- tetragonal Sc4Ga2O (I4/mmm, no. 139), temperature: 300, grain: 20: PBEsol PBEsol-BTE ratio of four-phonon to total scattering for heat-transporting modes at room temperature 13.4 %, phonon mean free path at 50% cumulative lattice thermal conductivity at room temperature (BTE, PBEsol) 18.6 nm
- tetragonal GaCrTeO6 (P42nm, no. 102), temperature: 300: PBEsol PBEsol-BTE ratio of four-phonon to total scattering for heat-transporting modes at room temperature 4.7 %, phonon mean free path at 50% cumulative lattice thermal conductivity at room temperature (BTE, PBEsol) 79.2 nm
- BaHo2NiO5 (Immm), temperature: 300: PBEsol PBEsol-BTE ratio of four-phonon to total scattering for heat-transporting modes at room temperature 12.9 %, phonon mean free path at 50% cumulative lattice thermal conductivity at room temperature (BTE, PBEsol) 7.4 nm
- tetragonal Ga4GeSb2Te (I-42m, no. 121), temperature: 300: PBEsol PBEsol-BTE ratio of four-phonon to total scattering for heat-transporting modes at room temperature 13.6 %, phonon mean free path at 50% cumulative lattice thermal conductivity at room temperature (BTE, PBEsol) 175.3 nm
- orthorhombic Cr3BO6 (Pnma, no. 62), temperature: 300: PBEsol PBEsol-BTE ratio of four-phonon to total scattering for heat-transporting modes at room temperature 4.8 %, phonon mean free path at 50% cumulative lattice thermal conductivity at room temperature (BTE, PBEsol) 129.9 nm
- Fe2VAl (Fm-3m), temperature: 300: PBEsol PBEsol-BTE ratio of four-phonon to total scattering for heat-transporting modes at room temperature 6.2 %, phonon mean free path at 50% cumulative lattice thermal conductivity at room temperature (BTE, PBEsol) 56.9 nm
- double perovskite Ba2NiMoO6 (Fm-3m), temperature: 300: PBEsol PBEsol-BTE ratio of four-phonon to total scattering for heat-transporting modes at room temperature 6.7 %, phonon mean free path at 50% cumulative lattice thermal conductivity at room temperature (BTE, PBEsol) 34.8 nm
- cubic HgTe (F-43m, no. 216), temperature: 300: PBEsol PBEsol-BTE ratio of four-phonon to total scattering for heat-transporting modes at room temperature 65.0 %, phonon mean free path at 50% cumulative lattice thermal conductivity at room temperature (BTE, PBEsol) 89.6 nm
- orthorhombic SrPd3O6 (Cmmm, no. 65), temperature: 300: PBEsol PBEsol-BTE ratio of four-phonon to total scattering for heat-transporting modes at room temperature 7.1 %, phonon mean free path at 50% cumulative lattice thermal conductivity at room temperature (BTE, PBEsol) 123.2 nm
- perovskite GdScO3, temperature: 300, grain: 20: PBEsol PBEsol-BTE ratio of four-phonon to total scattering for heat-transporting modes at room temperature 18.8 %, phonon mean free path at 50% cumulative lattice thermal conductivity at room temperature (BTE, PBEsol) 40.7 nm
- B1 YN, temperature: 300: PBEsol PBEsol-BTE ratio of four-phonon to total scattering for heat-transporting modes at room temperature 7.2 %, phonon mean free path at 50% cumulative lattice thermal conductivity at room temperature (BTE, PBEsol) 33.4 nm
- ZnMnGa4Se8 (P-4), temperature: 300: PBEsol PBEsol-BTE ratio of four-phonon to total scattering for heat-transporting modes at room temperature 10.0 %, phonon mean free path at 50% cumulative lattice thermal conductivity at room temperature (BTE, PBEsol) 83.3 nm